1. TiN(100) + 16.8 O/nm² (adsorbed on the bare surface), removal of one surface atom as NO(g), 0.71 nm² cell: RPBE//r²SCAN+rVV10 (remark: not checked against measurements; a rebuilt layer, which a real surface needn't reach; an upper bound; the slab may be too thin) removal energy of the most easily removed site found, with surface species providing any ligands 5.05 eV
2. initially bare cubic TaN(100), after replacing 1.3 N per nm² by O, removal of one surface atom as NO(g), 0.77 nm² cell: r²SCAN+rVV10 (remark: not checked against measurements; a rebuilt layer, which a real surface needn't reach; an upper bound; r2SCAN+rVV10's magnetism here may be an artefact; the starting surface has a lower form) removal energy of the most easily removed site found, with surface species providing any ligands 7.83 eV
3. initially bare Ge(100), with buckled dimers (p(2×2)), after adsorbing 1.6 HF per nm², removal of one surface atom as GeF(g), 1.28 nm² cell: rev-vdW-DF2//r²SCAN+rVV10 (remark: not checked against measurements; an upper bound) removal energy of the most easily removed site found, with surface species providing any ligands 4.10 eV
4. AlN(10-10), with one OH on each top Al and one H on each top N, after adsorbing 6.5 HF per nm², removal of one surface atom as AlF3(g), 0.93 nm² cell: HSE06//r²SCAN+rVV10 (remark: not checked against measurements; a rebuilt layer, which a real surface needn't reach; an upper bound; the starting surface has a lower form) removal energy of the most easily removed site found, with surface species providing any ligands 3.33 eV
5. pristine InP(110) after adsorption of 0.7 HCl/nm², removal of one surface atom as InCl(g), 1.47 nm² cell: rev-vdW-DF2//r²SCAN+rVV10 (remark: not checked against measurements; an upper bound) removal energy of the most easily removed site found, with surface species providing any ligands 2.20 eV
6. initially bare W(110), after adsorbing 4.7 H per nm², removal of one surface atom as W(g), 0.85 nm² cell: rev-vdW-DF2//r²SCAN+rVV10 (remark: not checked against measurements; an upper bound) removal energy of the most easily removed site found, with surface species providing any ligands 10.18 eV
7. rearranged bare monoclinic HfO2(001) after adsorption of 8.5 HF/nm², removal of one surface atom as H2O(g), 1.05 nm² cell: rev-vdW-DF2//r²SCAN+rVV10 (remark: not checked against measurements; a rebuilt layer, which a real surface needn't reach; an upper bound) removal energy of the most easily removed site found, with surface species providing any ligands 0.78 eV
8. RuAl(110) + 1.0 S/nm² (adsorbed on the bare surface), removal of one surface atom as Ru(g), 1.00 nm² cell: RPBE//r²SCAN+rVV10 (remark: not checked against measurements; an upper bound; r2SCAN+rVV10's magnetism here may be an artefact) removal energy of the most easily removed site found, with surface species providing any ligands 6.98 eV
9. hydroxylated (111) face of MgO carrying 13.1 bridge-bonded OH groups per square nanometer, onto which 4.4 HF per square nanometer have been adsorbed, removal of one surface atom as MgF2(g), 0.92 nm² cell: r²SCAN+rVV10 (remark: not checked against measurements; a rebuilt layer, which a real surface needn't reach; an upper bound) removal energy of the most easily removed site found, with surface species providing any ligands 7.94 eV
10. HF-adsorbed α-cristobalite SiO2(101) (1.2 molecules/nm² on a surface already bearing 4.9 F/nm²), removal of one surface atom as SiF4(g), 1.63 nm² cell: RPBE//r²SCAN+rVV10 (remark: not checked against measurements; a rebuilt layer, which a real surface needn't reach; an upper bound) removal energy of the most easily removed site found, with surface species providing any ligands 1.27 eV
11. Si(111), with one Cl on each top Si atom, after adsorbing 5.2 Cl per nm², removal of one surface atom as SiCl2(g), 1.15 nm² cell: RPBE//r²SCAN+rVV10 (remark: not checked against measurements; a rebuilt layer, which a real surface needn't reach; an upper bound) removal energy of the most easily removed site found, with surface species providing any ligands 1.55 eV
12. initially bare Si0.5Ge0.5(100), with buckled dimers (p(2×2)), after adsorbing 3.3 HF per nm², removal of one surface atom as GeF4(g), 1.23 nm² cell: RPBE//r²SCAN+rVV10 (remark: not checked against measurements; an upper bound; one random arrangement of the alloy) removal energy of the most easily removed site found, with surface species providing any ligands 8.04 eV